Calculated properties

| formula | space group | case | theory | remark | result |
|---|---|---|---|---|---|
| Y-Ti-Ir compound YTi2Ir2 | #139 | (100) surface plane, 6.3 Å slab | LDA | - | DOS within ~0.2 eV of E_F 1.221 states/eV per atom |
| ScZn2 | P63/mmc | (10-10) surface, 9.0 Å film | HSE06 | - | computed band gap E_g 0.00 eV |
| Sc2CuSi3 (scandium copper silicide) | #69 | Y substituting for Sc (next to 2 Cu and 10 Si), substituted fraction x = 1/12 | HSEsol | - | DOS within ~0.4 eV of E_F 0.259 states/eV per atom |
| MgAuBiTe3 (magnesium gold bismuth telluride) | #11 | (110) surface plane, 7.8 Å slab | optB86b-vdW | - | ionization potential (IP) 5.04 eV |
| TiTa5C3 | R3 | neutral Ti vacancy, 36-atom cell | r²SCAN | - | DOS within ~0.4 eV of E_F 0.452 states/eV per atom |
| Pd2La2PAsO2 | #99 | - | rev-vdW-DF2 | - | DOS within ~0.4 eV of E_F 0.396 states/eV per atom |
| Ti3AgS6 (titanium silver sulfide) | #163 | P substituting for S, substituted fraction x = 1/24 | TM | doubtful: it includes the strain energy of another functional's geometry | substitution energy E_sub 1.58 eV |
| K2CdGeSeS3 | Cm | - | LDA | doubtful: it includes the strain energy of another functional's geometry | formation energy referenced to the I-42m phases of K2CdGeSe4 and K2CdGeS4 4.201 meV/atom |